formula	symmetry	case	theory	remark	CBM depth below vacuum [eV]
(112̄0)-oriented EuAl₂Ge₂ surface	P3̄m1	4.2 Å film	HSE12	doubtful	3.51
SnGeSSe3	Cm	sheet, 2 layers	LDA	doubtful	5.58
Hf₂TiSe₆	P3̄1m	isolated sheet, 4 layers	HSE06+D3	doubtful: the result may have an error that comes from the set-up or the analysis	5.08
SrO₄Cl₂	Ccce	isolated sheet, 1 layer	r2SCAN+D3(BJ)	-	1.60
(100)-oriented Cd₃Zn₂S₅ surface	C2	8.9 Å film	HSE06	-	4.38
(100)-oriented Li₂MnTeO₆ surface	C2	7.1 Å film	PBEsol	-	6.04
AgInSe2	Pna21	(010) surface, 17.1 Å film	TASK	-	4.14
HfSnPtS₆	P312	isolated sheet, 1 layer	r2SCAN+rVV10+SOC	-	4.97
(100)-oriented MgB₂S₄ surface	I4/m	13.5 Å film	r²SCAN	-	3.84
YAP (YAlO₃)	-	(001) facet, 5.2 Å film	r²SCAN	-	1.77
SiTe	-	sheet	r²SCAN	-	3.91
(101)-oriented PdS surface	P4₂/mmc	15.1 Å film	TASK	-	5.27
(110)-oriented Sr₄CaTe₅ surface	I4/mmm	9.8 Å film	HSE06	-	2.31
BaOsF6	R-3m	(11-20) surface, 3.8 Å film	HSE06	-	4.01
(110)-oriented Sn₂GeSi surface	I4̄2d	4.3 Å film, hydrogen-capped	PBEsol	-	3.24
(001)-oriented low-temperature orthorhombic NaCN surface	Pmmn	14.6 Å film	HSE06	-	2.07